First-principles data

Crystal & Symmetry & Theory & Result \\
\hline
indium(III) selenide & C2/m, no. 12 & r²SCAN+rVV10 & layer height h from lowest to highest nucleus 9.16 Å; bulk interlayer spacing 10.61 Å; nearest atom-pair distance across the interlayer gap 3.71 Å \\
VLiCl$_{4}$ & P$\bar{1}$, no. 2 & r²SCAN+U+rVV10 & layer height h from lowest to highest nucleus 2.76 Å; relaxation strain of the exfoliated layer 0.0 %; bulk interlayer spacing 5.71 Å; nearest atom-pair distance across the interlayer gap 3.65 Å \\
vanadium diselenide & R3m, no. 160 & r²SCAN+rVV10 & layer height h from lowest to highest nucleus 3.16 Å; relaxation strain of the exfoliated layer 0.0 %; bulk interlayer spacing 6.39 Å; nearest atom-pair distance across the interlayer gap 3.76 Å \\
HfZrS6 & Pm & r²SCAN+rVV10 & layer height h from lowest to highest nucleus 5.89 Å; relaxation strain of the exfoliated layer 0.0 %; bulk interlayer spacing 8.93 Å; nearest atom-pair distance across the interlayer gap 3.63 Å \\
C$_{12}$H$_{40}$As$_{2}$Mn$_{3}$N$_{8}$S$_{8}$ & P$\bar{1}$, no. 2 & r²SCAN+rVV10 & layer height h from lowest to highest nucleus 12.14 Å; bulk interlayer spacing 10.32 Å; nearest atom-pair distance across the interlayer gap 2.15 Å \\
PuSbOSe$_{2}$ & P4/nmm, no. 129 & r²SCAN+rVV10 & layer height h from lowest to highest nucleus 10.88 Å; relaxation strain of the exfoliated layer -0.3 %; bulk interlayer spacing 13.88 Å; nearest atom-pair distance across the interlayer gap 3.33 Å \\
K$_{2}$SnS$_{6}$H$_{6}$ & R$\bar{3}$, no. 148 & r²SCAN+rVV10 & layer height h from lowest to highest nucleus 4.71 Å; relaxation strain of the exfoliated layer 0.2 %; bulk interlayer spacing 5.55 Å; nearest atom-pair distance across the interlayer gap 2.50 Å \\
CuPtSr$_{2}$ & R3m, no. 160 & r²SCAN+rVV10 & layer height h from lowest to highest nucleus 3.77 Å; relaxation strain of the exfoliated layer 0.7 %; bulk interlayer spacing 7.72 Å; nearest atom-pair distance across the interlayer gap 4.59 Å \\